{"formula": "orthorhombic MgPd5AlGa", "sg": "Fmm2", "xc": "PET-OMat-S (machine-learned potential)", "ΔH_mix relative to MgPd5Al2 (I4/mmm) and MgPd5Ga2 (I4/mmm) [meV/atom]": 0.153}